We ran PBEsol on manganese substituting for bismuth in Bi2Ge3O9 (space group P63/m, No. 176) (1 in 4) and found that its net spin moment of the cell is 4 μB and its largest spin moment on one atom is 3.149 μB.
When a (010)-oriented TlF surface (space group Pmmn, No. 59) (17.8 Å film) is calculated with r²SCAN, the electron affinity is 2.63 eV.
We ran HSE06 on Pt5Sn (space group Cmmm) and found that its density of states within about 0.2 eV of the Fermi level is 0.623 states/eV per atom.
We ran MACE-MPA-0 (machine-learned potential) on CuCo5 (space group P-6m2, No. 187) and found that its elastic constant C44 is 64.87 GPa, its Poisson's ratio (Hill average) is 0.309, its longitudinal speed of sound in a polycrystal is 5.689 km/s, its transverse speed of sound in a polycrystal is 2.992 km/s and its elastic Debye temperature is 447.0 K.
When a (10-10)-oriented PbRhCe surface (space group P-62m, No. 189) (6.5 Å film) is calculated with PBEsol, the mean distance to the nearest neighbour is 2.734 Å, the distance between the film's outermost nuclei is 5.113 Å and the shortest distance between two atoms is 2.567 Å.
We ran MGGAC on a (110)-oriented Cu2NiIr surface (space group P4mm, No. 99) (3.7 Å film) and found that its work function is 4.97 eV.
When a sheet of TeAsCl (space group P3m1) (1 layer) is calculated with HSE06+D3(BJ), the theoretical band gap is 2.35 eV.
We ran PBEsol+DMFT on a (110)-oriented AlNiRhMn surface (space group F-43m, No. 216) (6.2 Å film) and found that its largest lasting moment of a d shell in the paramagnet is 3.924 μB and its largest instantaneous moment of a d shell is 4.020 μB.